DFT results

## rutile TiO2 (space group P42/mnm), Cu on Ti's site, charge 0, spin 3/2, about C1 symmetry, nucleus: Ti with 6 O at 1.81 to 2.14 Å, 3.06 Å from the atom with the most spin
DD-PBE0 on HSE06 geometries results
remark: hardly checked against measurements for such a metal; a lower, rearranged state exists
A_iso(⁴⁷Ti): 1.14 MHz
anisotropic HFCC b(⁴⁷Ti) in A∥ = A_iso + 2b: -0.12 MHz